| Formula | System | Method | Remark | Result |
|---|---|---|---|---|
| O-deficient orthorhombic Pca2_1 HfO2 with uncompensated vacancies on 1.56% of the O sites | (111) layer strained +2% along both in-plane axes, Hf32O63 cell, single ferroelectric domain, long axis labeled 1, polarized along axis 3 relative to the fluorite structure | PBEsol | not checked against measurements | elastic constant C11 321 GPa; elastic constant C22 373 GPa; elastic constant C33 364 GPa; elastic constant C23 114 GPa; elastic constant C13 88 GPa; elastic constant C12 117 GPa |
| polar orthorhombic (Pca21) Hf0.5Zr0.5O2 | (011) film at 0% biaxial strain, one quasi-random Hf16Zr16O64 cell, single domain, axis 1 the long one and 3 along the polarization as counted from fluorite | LDA | not checked against measurements | elastic constant C11 419 GPa; elastic constant C22 407 GPa; elastic constant C33 388 GPa; elastic constant C23 137 GPa; elastic constant C13 133 GPa; elastic constant C12 170 GPa |
| polar orthorhombic (Pca21) Hf0.5Zr0.5O2 with Sr on 3.12% of the cation sites and compensating vacancies on 1.56% of the O sites | (001) film at -1% biaxial strain, one quasi-random Zr16Hf15SrO63 cell, single domain, axis 1 the long one and 3 along the polarization as counted from fluorite | r²SCAN+rVV10 | not checked against measurements | elastic constant C11 410 GPa; elastic constant C22 380 GPa; elastic constant C33 387 GPa; elastic constant C23 131 GPa; elastic constant C13 128 GPa; elastic constant C12 170 GPa |
| wurtzite-type GaN containing 8.33 at.% substitutional arsenic on an anion basis | fully relaxed Ga48N44As4 supercell, single-domain | r2SCAN | not checked against measurements | elastic constant C11 324 GPa; elastic constant C12 118 GPa; elastic constant C13 85 GPa; elastic constant C33 362 GPa; elastic constant C44 88 GPa |
| polar Pca2₁ Hf0.5Zr0.5O2 containing Sc on 6.25% of cation sites together with compensating O-site vacancies on 1.56% of O sites | zero external stress, one Hf15Zr15Sc2O63 SQS supercell, one domain, index 1 for the long axis and 3 for the polar axis, pointing along P relative to fluorite | LDA | not checked against measurements | elastic constant C11 400 GPa; elastic constant C22 397 GPa; elastic constant C33 390 GPa; elastic constant C23 137 GPa; elastic constant C13 132 GPa; elastic constant C12 166 GPa |
| Sc-substituted wurtzite AlN (41.7% cation-site substitution) | (0001) film, 0% biaxial strain, one Al28Sc20N48 SQS, single-domain | LDA | not checked against measurements | elastic constant C11 299 GPa; elastic constant C12 166 GPa; elastic constant C13 147 GPa; elastic constant C33 136 GPa; elastic constant C44 108 GPa |
| wz-ZnO:Na,Ga with 8.33% Na and 8.33% Ga as percentages of all cation sites | 0 GPa, Zn40Na4Ga4O48 quasirandom supercell, single configuration, one polar domain | LDA | not checked against measurements | elastic constant C11 203 GPa; elastic constant C12 125 GPa; elastic constant C13 110 GPa; elastic constant C33 198 GPa; elastic constant C44 36 GPa |
| wurtzite GaN with B on 16.7% of the cation sites | (0001) film at 0% biaxial strain, one quasi-random Ga40B8N48 cell, single domain | r2SCAN | not checked against measurements | elastic constant C11 402 GPa; elastic constant C12 140 GPa; elastic constant C13 99 GPa; elastic constant C33 399 GPa; elastic constant C44 109 GPa |
| wz-AlN:Ca,Ti with 4.17% Ca and 4.17% Ti as percentages of all cation sites | 0 GPa, Al44Ca2Ti2N48 quasirandom supercell, single configuration, one polar domain | HSE06 | not checked against measurements | elastic constant C11 372 GPa; elastic constant C12 141 GPa; elastic constant C13 116 GPa; elastic constant C33 333 GPa; elastic constant C44 113 GPa |
| wurtzite Al0.75Sc0.25N doped with Zr (18.8% of cation sites), charge-compensated by cation vacancies (6.25% of cation sites) | 0 GPa, Al24Sc12Zr9N48 quasirandom supercell, single configuration, one polar domain | PBEsol | not checked against measurements | elastic constant C11 254 GPa; elastic constant C12 161 GPa; elastic constant C13 131 GPa; elastic constant C33 154 GPa; elastic constant C44 112 GPa |
| B-substituted wurtzite AlN (4.17% cation-site substitution) | (0001) film, -1% biaxial strain, one Al46B2N48 SQS, single-domain | PBEsol | not checked against measurements | elastic constant C11 404 GPa; elastic constant C12 153 GPa; elastic constant C13 110 GPa; elastic constant C33 391 GPa; elastic constant C44 110 GPa |
| polar Pca2₁ HfO2 containing Sr on 9.38% of cation sites together with compensating O-site vacancies on 4.69% of O sites | zero external stress, one Hf29Sr3O61 SQS supercell, one domain, index 1 for the long axis and 3 for the polar axis, pointing along P relative to fluorite | HSE06 | not checked against measurements; the polar phase is strongly distorted | elastic constant C11 279 GPa; elastic constant C22 348 GPa; elastic constant C33 318 GPa; elastic constant C23 127 GPa; elastic constant C13 76 GPa; elastic constant C12 106 GPa |
| C-alloyed polar Pca2₁ HfO2 with C on 3.12% of cation sites | zero external stress, one Hf31CO64 SQS supercell, one domain, index 1 for the long axis and 3 for the polar axis, pointing along P relative to fluorite | LDA | not checked against measurements | elastic constant C11 407 GPa; elastic constant C22 396 GPa; elastic constant C33 398 GPa; elastic constant C23 136 GPa; elastic constant C13 133 GPa; elastic constant C12 159 GPa |
| Gd,Ge-codoped polar orthorhombic (Pca2_1) ZrO2 with Gd on 12.5% and Ge on 6.25% of the cation sites and compensating vacancies on 3.12% of the O sites | zero external stress, one Zr26Gd4Ge2O62 SQS supercell, one domain, index 1 for the long axis and 3 for the polar axis, pointing along P relative to fluorite | LDA | not checked against measurements; the polar phase is strongly distorted | elastic constant C11 331 GPa; elastic constant C22 375 GPa; elastic constant C33 348 GPa; elastic constant C23 125 GPa; elastic constant C13 111 GPa; elastic constant C12 133 GPa |
| Lu-substituted wurtzite AlN (8.33% cation-site substitution) | 0 GPa, Al44Lu4N48 quasirandom supercell, single configuration, one polar domain | LDA | not checked against measurements | elastic constant C11 359 GPa; elastic constant C12 146 GPa; elastic constant C13 122 GPa; elastic constant C33 317 GPa; elastic constant C44 107 GPa |
| polar orthorhombic (Pca21) Hf0.5Zr0.5O2 with Y on 6.25% of the cation sites and compensating vacancies on 1.56% of the O sites | (001) film at -2% biaxial strain, one quasi-random Hf15Zr15Y2O63 cell, single domain, axis 1 the long one and 3 along the polarization as counted from fluorite | LDA | not checked against measurements | elastic constant C11 445 GPa; elastic constant C22 396 GPa; elastic constant C33 417 GPa; elastic constant C23 153 GPa; elastic constant C13 156 GPa; elastic constant C12 211 GPa |